Computed values

When In$_2$NP(11$\bar{2}$0) surface (space group P3m1, trigonal) (3.9 Å thin film) is calculated with PW91, the ionization potential is 5.36 eV. When the (100) surface plane of tetragonal Sr2HfRuO6 (space group I4/m) (5.6-Å-thick slab) is calculated with GGA-PBEsol, the ionization potential is 4.03 eV. When tantala(010) surface (space group Cmmm, orthorhombic) (6.5 Å thin film) is calculated with GGA-PBEsol, the ionization potential is 5.65 eV. When InAl$_2$BSb$_4$(11$\bar{2}$0) surface (space group R3m, rhombohedral) (4.2 Å thin film) is calculated with GGA-PBE, the ionization potential is 4.97 eV.